[transition-state theory on optB88-vdW//r2SCAN+rVV10 (no better than guessing on published processes)] a-WO₃ (4.1 OH/nm², model of W native oxide) vs. a-SiO₂ (4.1 OH/nm²), initial uptake of (ethylcyclopentadienyl)(pyrrolyl)ruthenium with no inhibitor, precursor at 10 Pa (remark: r2SCAN+rVV10 missed its lab check on sticking probabilities; first steps on ideal surfaces, not a film's selectivity; one patch of a glass that a learned potential made; the limits are for a further step that takes 1 s or no time; the slab has a lower form; this approach missed its lab check on selectivity; uptake on SiO2 is rough): lower limit of the base-10 logarithm of the rate of uptake on oxidised W relative to that on SiO₂ at 250 °C = 0.0, upper limit of log10 of the uptake rate on oxidised W over that on SiO₂ at 250 °C = 2.4